| compound | symmetry | system | experimental value | theory | remark | result |
|---|---|---|---|---|---|---|
| InGa2AlAs4 | P-4m2 | - | - | GFN1-xTB (tight binding) | - | V/N 23.9 Å3/atom |
| 24R-silicon carbide | - | (0001) in-plane biaxial strain of -3% | unstrained SiC (21R, R3m): a = 3.073, c = 52.78 Å; unstrained SiC (hexagonal, P63mc): density = 3.2 g/cm³ (300 K) | PBEsol | - | unit cell dimension a 2.989 Å; c lattice constant 60.85 Å; crystallographic density Dx 3.395 g/cm3; average nearest-neighbor distance 1.846 Å; d_min(C–first shell) 1.845 Å; distance from C to its farthest first-shell neighbor 1.884 Å |
| cesium hexafluorosilicate | Fm-3m | - | - | GW (G0W0@PBEsol) | - | calculated lowest direct bandgap 11.07 eV |
| Mg6CdZnSe8 | C2/m | - | - | LDA | - | average electron effective mass 0.22 m0 |
| MnZn3 | P-6m2 | - | - | PBE | not the ground state | E_f 0.06 eV/atom |
| Sn2Cd2SSe3 | Pm | 2 GPa | - | rev-vdW-DF2 | - | D(E) averaged from about 0.2 eV below to about 0.2 eV above EF 0.134 states/eV per atom |
| ZrSi5N8 | I-4 | +1.6% axial strain in the [100] direction | - | PBE | - | strain energy per atom -0.455 meV per atom; applied uniaxial stress (σ > 0 for tension) -0.033 GPa |
| ZnSnN2 | R3m | - | - | LDA | - | lowest q = 0 optical phonon frequency ν_opt (minus sign if imaginary) 93.13 cm-1 |
| SnMoS4 | P3m1 | at the lattice parameters of SnMoSe4 | - | rev-vdW-DF2 | doubtful | D(E) averaged from about 0.2 eV below to about 0.2 eV above EF 0.370 states/eV per atom |
| SnGeO2 | Cmc2_1 | - | - | rev-vdW-DF2 | - | V/N 16.5 Å3/atom |
| AuAg9In2 | P4/mmm | (100) in-plane biaxial strain of -1.2% | - | MACE-MPA-0 (machine-learned potential) | - | strain energy per atom 1.097 meV per atom; mean biaxial stress (tension positive) -0.821 GPa |
| rosiaite-type strontium metaantimonate | - | (0001) in-plane biaxial strain of +1.5% | - | PBE | - | strain along the (0001) plane normal -1.368 % |
| WSSe | Cm | +1.6% biaxial strain in the (100) plane, other dimensions held | - | GFN1-xTB (tight binding) | - | direction-averaged hole mass mh (harmonic mean) 0.679 m0; strain energy per atom 6.177 meV per atom; mean biaxial stress (tension positive) 3.357 GPa |
| GdPtHgAg | F-43m | - | - | PET-OMat-S (machine-learned potential) | without LO-TO splitting | highest Γ-point phonon frequency 119 cm-1 |
| PbHgSe2 | Cm | - | - | LDA | - | calculated lowest direct bandgap 0.897 eV |
| half-Heusler TiCoAs | - | 2.5 GPa | - | PBEsol | - | calculated lowest direct bandgap 2.117 eV |